Simulation summary

Formula & Symmetry & System & Method & Cubic forces at classical thermal displacements percent of harmonic & Four phonon percent of heat carrying phonons scattering & Tunnelling percent of conductivity \\
\hline
Mg3Te2Se & #9 & at a temperature of 300 K & r2SCAN+rVV10 & 23 & 15 & 1 \\